Calculations on the Sn-Co pair (Sn_Si–Co_i) in Si-I (charge +1, spin 1, about C2v symmetry, nucleus: Si with 4 Si at 2.35 to 2.39 Å and 1 Co at 2.76 Å, 2.76 Å from the atom with the most spin, mean of 4 alike) with r2SCAN on HSE06 geometries yield a net spin on the atom (in its Voronoi cell) of -0.002 electrons.

With DD-PBE0 on HSE06 geometries, we obtain for Al on Hf's site next to Al on Hf's site in monoclinic HfO2 (P21/c) (charge -1, spin 1/2, about C1 symmetry, nucleus: Hf with 7 O at 2.02 to 2.32 Å, 2.18 Å from the atom with the most spin) (remark: this charge is never the stable one) a net spin on the atom (in its Voronoi cell) of -0.004 electrons.

With r2SCAN on HSE06 geometries, we obtain for the P-Ti pair (P_Si–Ti_Hf) in tetragonal HfSiO4 (I41/amd, No. 141) (charge -1, spin 1, about Cs symmetry, nucleus: P with 4 O at 1.51 to 1.56 Å, part of the defect, 3.17 Å from the atom with the most spin) a net spin on the atom (in its Voronoi cell) of 0.004 electrons.

Calculations on the Cl-Sc pair (Cl_C–Sc_Si) in 4H-SiC (4H polytype, charge +1, spin 1/2, on the quasi-cubic site of C and the quasi-cubic site of Si, about Cs symmetry, nucleus: Si with 4 C at 1.88 to 1.90 Å, 3.31 Å from the atom with the most spin) with HSE06 yield a net spin on the atom (in its Voronoi cell) of 0.019 electrons, a net s spin on the atom (in its PAW sphere) of 0.009 electrons and a net p spin on the atom (in its PAW sphere) of 0.007 electrons.